When the indium aluminum germanide InAlGe (space group P6_3/mmc) (under an applied pressure of 4 GPa) is calculated with DFT-PBE, the volume is 20.1 Å³/atom.
We ran DFT-PBE on the tantalum antimonide TaSb (space group P6_3/mmc) and found that its lowest optical phonon at the zone centre (negative if imaginary) is 125.5 cm⁻¹.
When the copper aluminum selenide CuAlSe2 (space group R-3m) is calculated with DFT (LDA) (remark: doubtful), the hole mass (harmonic mean over directions) is 0.554 m_e.
We ran DFT-PBE on the barium manganese mercury sulfide Ba2MnHgS4 (space group P4/mmm) (shear strain of +3% between the [100] and [001] directions) and found that its mean distance to the nearest neighbour is 2.581 Å, its shortest distance from Hg to its first shell of neighbours is 2.403 Å and its longest distance from Hg to its first shell of neighbours is 2.403 Å.
When the lithium bismuth vanadium oxide LiBiV2O7 (space group C2) (-0.8% [001] uniaxial strain) is calculated with MACE-MPA-0 (machine-learned potential), the energy relative to the unstrained cell is 0.208 meV/atom and the uniaxial stress, positive in tension is -0.555 GPa.
When ordered NbAs0.25P0.75 (space group C2) is calculated with DFT-PBEsol, the lattice constant a is 4.738 Å, the lattice constant b is 11.36 Å, the lattice constant c is 4.737 Å, the density is 7.028 g/cm³, the mean distance to the nearest neighbour is 2.525 Å and the β of the conventional cell is 90.45 °.
We ran DFT-HSE06 on the potassium lanthanum tin oxide KLaSn2O6 (space group P4/mmm) and found that its calculated smallest direct gap is 3.264 eV.
We ran DFT-PBEsol on the Co-V compound CoV2 (space group Fm-3m) and found that its lowest optical phonon at the zone centre (negative if imaginary) is 218.9 cm⁻¹.